Simulation summary

gaseous NbF4, name: niobium tetrafluoride
functional: ωB97X-D3(BJ)
r(Nb-F) (center to ligand): 1.863 Å
smallest angle subtended at niobium by two bonded fluorine atoms: 100 degrees
largest F–Nb–F bond angle: 130 degrees

the transition state of the gas-phase protolysis NbF5 + HI → NbF4I + HF, singlet path
functional: ωB97X-D3(BJ)
breaking niobium–fluorine bond distance: 2.05 Å
Mayer bond order of the scissile niobium–fluorine bond: 0.52
breaking hydrogen–iodine bond distance: 1.81 Å
Mayer bond order of the scissile hydrogen–iodine bond: 0.59
d(Nb–I) of the forming bond: 2.93 Å
Mayer bond order (MBO) of the Nb–I bond being formed: 0.63

pre-reaction complex of the gas-phase ligand exchange NbF$_5$ + SiH$_3$N(CH$_3$)$_2$ → Nb(N(CH$_3$)$_2$)F$_4$ + SiH$_3$F, singlet state
functional: ωB97X-D3(BJ)
Nb-F bond length (bond that breaks during the reaction): 1.88 Å
MBO of the Nb–F bond that breaks in the reaction: 0.87
Si-N bond length (bond that breaks during the reaction): 1.80 Å
MBO of the Si–N bond that breaks in the reaction: 0.86
separation of the niobium and nitrogen atoms between which the reaction forms a bond: 2.35 Å
niobium-nitrogen bond order from Mayer analysis for the bond that the reaction forms: 0.38

gaseous NbFCl⁺, triplet, cation of: chlorofluoroniobium
functional: ωB97X-D3(BJ)
R_Nb–F: 1.807 Å
R_Nb–Cl: 2.217 Å
chlorine–niobium–fluorine angle: 136 degrees

gaseous NbFCl4
functional: PBE0-D3(BJ)
coordination bond length Nb-F, central atom to ligand: 1.864 Å
shortest centre–ligand Nb–Cl bond length: 2.262 Å
maximum Nb-Cl distance between the central atom and its ligands: 2.312 Å
intrinsic atomic orbital charge on the central Nb: 1.46 e
net Bader charge on the Nb center: 2.57 e

gaseous NbF2Cl, name: chlorodifluoroniobium
functional: ωB97X-D3(BJ)
r(Nb-F) (center to ligand): 1.861 Å
R_Nb–Cl: 2.305 Å
chlorine–niobium–fluorine angle: 113 degrees
angle F-Nb-F: 134 degrees

protolytic ligand substitution of NbF$_5$(g) with CH$_3$CH(CH$_3$)OH(g) that produces Nb(CH$_3$CH(CH$_3$)O)F$_4$(g) and releases HF(g)
functional: ωB97X-D3(BJ)
R_Nb–F (reacting bond in reactant 1): 1.87 Å
Nb–F Mayer bond order in the first reactant (reacting bond): 0.93
Nb Hirshfeld charge (first reactant): 1.16 e
second reactant's reacting H–O bond length: 0.96 Å
Mayer bond order (MBO) of the reactive H–O bond in the second reactant: 0.98

gas-phase ligand-exchange reaction NbF₅ + AlCl₃ → NbClF₄ + AlCl₂F
functional: ωB97X-D3(BJ)
R_Nb–F (reacting bond in reactant 1): 1.87 Å
Nb–F Mayer bond order in the first reactant (reacting bond): 0.93
Nb Hirshfeld charge (first reactant): 1.16 e
second reactant's reacting Al–Cl bond length: 2.07 Å
Mayer bond order (MBO) of the reactive Al–Cl bond in the second reactant: 1.27
Hirshfeld partial charge on the Al atom of the second reactant: 0.54 e

protolytic ligand substitution of NbF$_5$(g) with (CH$_3$)$_3$CNH$_2$(g) that produces Nb((CH$_3$)$_3$CNH)F$_4$(g) and releases HF(g)
functional: ωB97X-D3(BJ)
R_Nb–F (reacting bond in reactant 1): 1.87 Å
Nb–F Mayer bond order in the first reactant (reacting bond): 0.93
Nb Hirshfeld charge (first reactant): 1.16 e
second reactant's reacting H–N bond length: 1.02 Å
Mayer bond order (MBO) of the reactive H–N bond in the second reactant: 0.99

gaseous NbFCl2⁺, doublet, cation of: dichlorofluoroniobium
functional: ωB97X-D3(BJ)
R_Nb–F: 1.801 Å
r(Nb-Cl) (center to ligand): 2.188 Å
angle Cl-Nb-Cl: 115 degrees
chlorine–niobium–fluorine angle: 120 degrees